Relaxed structures from a DFT study of GaAlAs2 (P-4m2) with Zn on 12.5% of the Al sites (1.4×10²¹ cm⁻³); ordered alloy, periodic array of neutral dopants, at the undoped r2SCAN lattice

They can include metastable forms, forms that only their symmetry keeps from distorting, and reference structures, such as a clean host or a free molecule. Many lattices were held, and may come from another functional.

A doped cell (Al7Ga8ZnAs16), relaxed in r2SCAN on the undoped crystal's lattice:
{"group": "I-42m", "cell": {"a": 11.354, "c": 11.338}, "sites": [["Al", "2a", 0, 0, 0], ["Al", "4c", 0, 0.5, 0], ["Al", "8i", 0.2494, 0.2494, 0.5014], ["As", "8i", 0.1244, 0.1244, 0.624], ["As", "8i", 0.1247, 0.1247, 0.1252], ["As", "16j", 0.1246, 0.3745, 0.3756], ["Ga", "16j", 0.0016, 0.2492, 0.7493], ["Zn", "2b", 0, 0, 0.5]]}
